DFT results

- VRh8 in I4/mmm, (110) surface, 11.3 Å film: optB86b-vdW work function φ 5.10 eV
- potassium calcium arsenide (KCaAs) in P4/nmm, #129, (100) surface, 7.6-Å-thick slab: HSE06 calculated energy band gap 1.30 eV
- silver titanium fluoride (Ag3TiF7) in R3m, #160, neutral F interstitial, 33 atoms/cell: HSE06 calculated widest band gap in the vicinity of the Fermi level 2.048 eV, M_tot per cell 1 μB, maximum atom-resolved spin moment 0.237 μB
- Pt3NiO8 in R-3m: SCAN calculated energy band gap 0.95 eV
- CaBe2Ge2-type Pd2SrSb2, (100) surface, 11.6-Å-thick slab: r2SCAN mean distance to the closest neighbouring atom 2.769 Å, extent of the slab's atomic coordinates along the surface normal 9.794 Å, shortest interatomic contact 2.584 Å
- Sr2AuAl intermetallic in R3m, #160: PBEsol lowest Γ-point phonon frequency excluding acoustic modes (imaginary reported as negative) 75.80 cm-1
- Rb2AgBr3 in Pnma, Pt substituting for Ag, 1 in 8: RS-DDH (remark: doubtful) calculated widest band gap in the vicinity of the Fermi level 3.715 eV
- SrTeO3 in P21/c, #14, Se dopant on a Te site, site fraction 1/8: HSE06 calculated widest band gap in the vicinity of the Fermi level 5.161 eV, calculated E_LUMO − E_HOMO 5.161 eV